Formula & Space group & System & Theory & Remark & Result & experiment \\
\hline
PtN$_{2}$O$_{2}$ & R$\bar{3}$m, #166 & uniaxial strain ε = +1.2% along [1$\bar{1}$00] & r2SCAN+D3(BJ) & - & onset of strong absorption (10 per μm) 2.528 eV; reflectance at 589 nm 20.73 %; refractive index at 589 nm 2.672; extinction coefficient at 589 nm 0.000; refractive index at 193 nm 1.765; extinction coefficient at 193 nm 1.105 & - \\
ScI$_{3}$ (scandium iodide) & P6$_{3}$/m, #176 & - & HSE06 & doubtful: it relaxed to a cell whose proportions differ from the given one's by over 8% & calculated band gap 2.78 eV & - \\
Na$_{2}$Sc$_{2}$As$_{2}$O & I4/mmm, #139 & uniaxial strain ε = +2.4% along [001] & optB88-vdW & - & density of states within about 0.2 eV of the Fermi level 0.100 states/eV per atom & - \\
Hf$_{2}$Sn$_{3}$S$_{10}$ (hafnium tin sulfide) & P$\bar{3}$m1, #164 & - & r2SCAN+D3(BJ) & - & mean electron mass 0.54 m_e & - \\
SO2 & Aea2 & at 0.5 GPa & HSE06+D3 & - & calculated smallest direct gap 5.125 eV; hole mass (harmonic mean over directions) 1.871 m_e & - \\
C14 TiCr2 & P63/mmc & - & PBEsol+DMFT & - & largest lasting moment of a d shell in the paramagnet 0.158 μB; largest instantaneous moment of a d shell 1.998 μB; mass enhancement of the quasiparticles 1.252 & - \\
V-W-Fe compound VWFe$_{4}$ & F$\bar{4}$3m, #216 & - & BEEF-vdW & doubtful & net moment 0.81 μB/atom & - \\
NpCr$_{2}$Ge$_{2}$ (neptunium chromium germanide) & I4/mmm, #139 & - & PBEsol & - & density of states within about 0.2 eV of the Fermi level 1.717 states/eV per atom; spin polarisation near the Fermi level 77.65 %; largest spin moment on one atom 3.422 μB & - \\
V-Cr-Mo compound V$_{8}$CrMo$_{3}$ & C2/m, #12 & - & SCAN+rVV10 & - & calculated band gap 0.00 eV & - \\
HgZn$_{3}$SSe$_{3}$ & Cm, #8 & - & PET-OMat-S (machine-learned potential) & - & bulk modulus 54 GPa & - \\
Ru-Mo-Al-Co compound Ru$_{2}$MoAl$_{7}$Co & Cm, #8 & - & AM05 & - & density of states within about 0.4 eV of the Fermi level 0.547 states/eV per atom; spin polarisation near the Fermi level -33.46 %; largest spin moment on one atom 1.128 μB & - \\
RbYIn$_{2}$Cl$_{6}$ (rubidium yttrium indium chloride) & R3, #146 & - & HSE06 & - & calculated smallest direct gap 4.773 eV; hole mass (harmonic mean over directions) 2.285 m_e & - \\
Mn$_{3}$Al$_{2}$B$_{2}$ (manganese aluminum boride) & Cmmm, #65 & ferromagnetic & PBEsol & - & calculated band gap 0.00 eV & - \\
U-Co-Ga compound UCoGa & P$\bar{6}$2m, #189 & - & MACE-MPA-0 (machine-learned potential) & - & volume 16.7 Å³/atom & - \\
Cd$_{4}$Cu$_{2}$S$_{5}$O & C2/m, #12 & - & PBEsol & - & mean distance from the Cd site to its 7 nearest neighbours 2.753 Å & - \\
AgCu$_{2}$AsSO$_{3}$ & Cm, #8 & - & MACE-MPA-0 (machine-learned potential) & - & bulk modulus 69 GPa & - \\
InCrGaF6 & C2 & - & HSE06 & - & lattice constant a 5.652 Å; lattice constant b 9.125 Å; lattice constant c 6.014 Å; density 3.754 g/cm³; β of the conventional cell 91.17 ° & - \\
alpha-KrF$_{2}$ & - & - & rVV10 & without LO-TO splitting & top optical phonon 471 cm-1 & - \\
In3GaAlSb5 & Imm2 & - & r²SCAN & - & mean electron mass 0.03 m_e & - \\
Mg$_{2}$SiS$_{4}$ & P$\bar{3}$m1, #164 & - & TASK & - & mean electron mass 0.39 m_e & - \\
Sc-Hf-Fe compound ScHf$_{2}$Fe$_{9}$ & R$\bar{3}$m, #166 & - & PET-OMat-S (machine-learned potential) & - & energy of formation -0.21 eV/atom & - \\
In3Al4P4Sb3 & R3m & - & MACE-MPA-0 (machine-learned potential) & without LO-TO splitting & top optical phonon 386 cm-1 & - \\
Sr$_{3}$SnTe$_{4}$ (strontium tin telluride) & Pmm2, #25 & - & HSE06 & - & volume 36.6 Å³/atom & - \\
Zr3Ta4C7 & R3m & - & r²SCAN & - & density of states within about 0.4 eV of the Fermi level 0.263 states/eV per atom & - \\
Y$_{2}$S$_{3}$ (yttrium sulfide) & Ia$\bar{3}$, #206 & - & PBEsol & - & calculated band gap 2.04 eV & Y2S3 (monoclinic, P21/m): band gap 2.58 eV \\
Cs$_{2}$Mg$_{2}$Zn$_{6}$As$_{3}$P$_{3}$ & Fmm2, #42 & Fmm2 ordering, 47% unlike pairs & PBEsol & - & energy of formation -0.38 eV/atom & - \\
Pb3Hg4STe6 & R3m & - & PBEsol & - & energy of formation -0.13 eV/atom & - \\
Mn$_{2}$P (manganese phosphide) & P6$_{3}$/mmc, #194 & - & revTPSS & doubtful: it relaxed to a cell whose proportions differ from the given one's by over 8% & energy of formation -0.23 eV/atom & - \\
Ta-Cr-Co compound Ta$_{2}$CrCo & P4/mmm, #123 & - & HSE06 & - & elastic constant C13 131.5 GPa; elastic constant C33 444.8 GPa; elastic constant C44 71.56 GPa; Poisson's ratio (Hill average) 0.333; longitudinal speed of sound in a polycrystal 5.114 km/s; transverse speed of sound in a polycrystal 2.558 km/s & - \\
Mn-Rh-Cu compound MnRh$_{2}$Cu$_{6}$ & C2/m, #12 & - & HISS & - & density of states within about 0.2 eV of the Fermi level 0.245 states/eV per atom; spin polarisation near the Fermi level -14.83 %; largest spin moment on one atom 4.234 μB & - \\
Na$_{2}$AlH$_{5}$ (sodium aluminum hydride) & P4/mmm, #123 & - & EV93 & - & mean electron mass 0.48 m_e & - \\
Mo-Co-Ti compound MoCo$_{6}$Ti$_{5}$ & Cmmm, #65 & - & PBEsol & without LO-TO splitting & top optical phonon 324 cm-1 & - \\